First-principles data

With rMS-RPBEl, we obtain for tetragonal Ba2Nb5O9 in P4/mmm, no. 123 (+3% (001) biaxial strain) a mean density of states in a window of roughly ±0.4 eV centred on EF of 0.206 states/eV per atom.

With PBEsol, we obtain for monoclinic Cu2Sn2Te3 in P21/c, no. 14 (P = 1 GPa) a mean density of states in a window of roughly ±0.4 eV centred on EF of 0.307 states/eV per atom.

Calculations on tetragonal HfFe2Pd9 in P4/mmm, no. 123 (+2% (110) biaxial strain) with AM05 yield a mean density of states in a window of roughly ±0.4 eV centred on EF of 0.904 states/eV per atom, a spin polarization around the Fermi energy of -38.96 % and a largest single-site spin moment (m_max) of 3.339 Bohr magnetons.

With BLYP, we obtain for tetragonal Pt2B in P4/mmm, no. 123 a mean density of states in a window of roughly ±0.4 eV centred on EF of 0.323 states/eV per atom.

Calculations on VSn3S6Se2 in C2 with PBEsol yield a mean density of states in a window of roughly ±0.4 eV centred on EF of 0.380 states/eV per atom, a spin polarization around the Fermi energy of 45.14 % and a largest single-site spin moment (m_max) of 0.803 Bohr magnetons.

Calculations on monoclinic C4H8N2Te4 in C2/m, no. 12 with HSE06+D3(BJ) yield a mean density of states in a window of roughly ±0.4 eV centred on EF of 0.073 states/eV per atom.

With r2SCAN, we obtain for YMnFeSi2 in F222 (at 3 GPa) a mean density of states in a window of roughly ±0.4 eV centred on EF of 0.510 states/eV per atom, a spin polarization around the Fermi energy of -28.19 % and a largest single-site spin moment (m_max) of 2.468 Bohr magnetons.

With r2SCAN+D3(BJ), we obtain for trigonal Nb2Re2S5Te3 in P3m1, no. 156 (-2% (0001) biaxial strain) a mean density of states in a window of roughly ±0.4 eV centred on EF of 0.685 states/eV per atom, a strain energy of 6.730 meV/atom and an average in-plane normal stress (+ tensile, − compressive) of -2.572 GPa.

With r2SCAN, we obtain for Mn2Au10AlIn in I4/mmm (spins ferromagnetic) a mean density of states in a window of roughly ±0.4 eV centred on EF of 0.336 states/eV per atom, a spin polarization around the Fermi energy of -13.90 % and a largest single-site spin moment (m_max) of 4.359 Bohr magnetons.

Calculations on Co4CuSe8 in F-43m with HSE06 yield a mean density of states in a window of roughly ±0.4 eV centred on EF of 0.308 states/eV per atom.

Calculations on tetragonal LaMn2Al5 in I4/mmm, no. 139 with PBEsol yield a mean density of states in a window of roughly ±0.4 eV centred on EF of 0.630 states/eV per atom and a largest single-site spin moment (m_max) of 2.210 Bohr magnetons.

Calculations on rhombohedral V3Ta4 in R-3, no. 148 with r2SCAN yield a mean density of states in a window of roughly ±0.4 eV centred on EF of 1.488 states/eV per atom.

Calculations on monoclinic Co6HfZr2Si6 in C2/m, no. 12 with PBEsol yield a mean density of states in a window of roughly ±0.4 eV centred on EF of 0.569 states/eV per atom.

With HSE06, we obtain for hexagonal Ta2Mn3Au in P63/mmc, no. 194 a mean density of states in a window of roughly ±0.4 eV centred on EF of 0.538 states/eV per atom.

Calculations on Hf7NbC2N2 in Pmm2 with HSE06 yield a mean density of states in a window of roughly ±0.4 eV centred on EF of 0.325 states/eV per atom.

Calculations on cubic CrAs2 (chromium diarsenide) in Pa-3, no. 205 with r2SCAN yield a mean density of states in a window of roughly ±0.4 eV centred on EF of 0.775 states/eV per atom, a spin polarization around the Fermi energy of 4.69 %, a largest single-site spin moment (m_max) of 3.121 Bohr magnetons and a relative total energy (C2/m phase taken as zero) of -51.84 meV/atom.

With PBEsol, we obtain for orthorhombic Sn2Si4C5Ge in Pmm2, no. 25 (P = 10 GPa) a mean density of states in a window of roughly ±0.4 eV centred on EF of 0.092 states/eV per atom.

With r2SCAN+rVV10, we obtain for trigonal V6NiP in P-3, no. 147 a mean density of states in a window of roughly ±0.4 eV centred on EF of 1.018 states/eV per atom.

With r2SCAN, we obtain for W2S2TeSe in Imm2 a mean density of states in a window of roughly ±0.4 eV centred on EF of 0.464 states/eV per atom.

Calculations on triclinic copper tungstate ((001)-plane biaxial strain: +2.4%, cell clamped out of plane) with MS-PBEl yield a mean density of states in a window of roughly ±0.4 eV centred on EF of 0.360 states/eV per atom.

With PBEsol, we obtain for triclinic Sn2GeTeSe3 in P1, no. 1 (P1 ordering, 42% unlike pairs) a mean density of states in a window of roughly ±0.4 eV centred on EF of 0.360 states/eV per atom and a total energy with respect to the Cm-ordered phase of -0.722 meV/atom.

With r2SCAN, we obtain for orthorhombic Fe2Pd6Au in Fmmm, no. 69 (antiferromagnetic order between adjacent (100) planes) a mean density of states in a window of roughly ±0.4 eV centred on EF of 0.731 states/eV per atom and a largest single-site spin moment (m_max) of 3.432 Bohr magnetons.

Calculations on monoclinic Ag5Al2 in C2/c, no. 15 with v2-sregTM yield a mean density of states in a window of roughly ±0.4 eV centred on EF of 0.273 states/eV per atom.

Calculations on tetragonal Fe2NiZnC in P4/mmm, no. 123 (spiral magnetic structure, 120° turn angle) with PBEsol yield a mean density of states in a window of roughly ±0.4 eV centred on EF of 0.877 states/eV per atom, a largest single-site spin moment (m_max) of 1.537 Bohr magnetons and an energy difference E − E(ferromagnetic start) of 24.01 meV per Fe atom.